Calculated properties

| Compound | Symmetry | Case | Functional | Remark | Result |
|---|---|---|---|---|---|
| Ba₂SnSe₂S₂ | P2₁/m | - | r²SCAN and r²SCAN+rVV10 | - | static dielectric constant κ 15.2 |
| Ca₂MgN₂ | P2₁/c | - | r2SCAN meta-GGA | - | formation enthalpy -0.91 eV atom⁻¹ |
| thortveitite-type manganese pyrophosphate | - | - | PBEsol+U | - | position of the strongest infrared absorption band 1045 cm^-1; integrated IR intensity (strongest peak) 1996 km/mol; total infrared absorption intensity 8845 km/mol; highest polar longitudinal optical phonon frequency 1183 cm^-1 |
| BaSr5Te6 | C2/m | - | r²SCAN and r²SCAN+rVV10 | - | highest polar longitudinal optical phonon frequency 164 cm^-1 |
| melilite-type strontium zinc silicate | - | - | r2SCAN meta-GGA | - | axial strain εa (%) at a volume strain of 1% 0.30; Δc/c0 in percent at a ΔV/V0 of 1% 0.39 |
| Gd₂W₂O₉ | P1̄ | - | r2SCAN meta-GGA | - | phonon cut-off frequency ν_max 943 cm^-1; highest zone-centre LO frequency 935 cm^-1; average phonon frequency 367 cm^-1; equivalent Debye temperature for the first phonon frequency moment 704 K; width of the widest forbidden frequency range between phonon bands 38 cm^-1; energy of zero-point lattice vibrations 68.2 meV per atom |
| Rb2LiAsO4 | Cmc21 | at 300 K | r2SCAN meta-GGA | - | lattice thermal conductivity along the a axis within a single 100 nm grain 1.1 W/m-K; κL ∥ b (within one 100 nm grain) 0.65 W/m-K; intragranular κ_lat along the c axis (grain size 100 nm) 0.91 W/m-K |
| hexagonal antiperovskite Ba₃SbN | - | - | r²SCAN+rVV10 and r²SCAN | - | effective LO phonon energy ħω_LO 26 meV |
| Nd₃CuSiS₇ | P6₃ | evaluated at temperature T = 300 K | r2SCAN meta-GGA | - | third-order force as a percentage of the second-order force for classical thermal displacements 17; four-phonon percentage of the total scattering rate of heat-carrying phonons 4; 100 × κC/(κP + κC) 6 |
| BiSiF7 | P21 | electrons | r²SCAN + spin-orbit coupling | The electrons are so heavy that they may hop rather than move in bands, which the calculation assumes | S at carrier concentration 1e+18 cm⁻³ and T = 300 K -720 μV K⁻¹; S at carrier concentration 1e+19 cm⁻³ and T = 300 K -522 μV K⁻¹; S at carrier concentration 1e+20 cm⁻³ and T = 300 K -325 μV K⁻¹; S at carrier concentration 1e+21 cm⁻³ and T = 300 K -138 μV K⁻¹ |
| ZnInAlSe4 | I-4 | - | r2SCAN meta-GGA | signs depend on the cell's orientation | nonlinear optical coefficient d14 -25.0 pm/V; nonlinear optical coefficient d31 2.56 pm/V |
| Y₄C₃ | I4̄3d | - | r2SCAN meta-GGA | - | highest polar longitudinal optical phonon frequency 583 cm^-1 |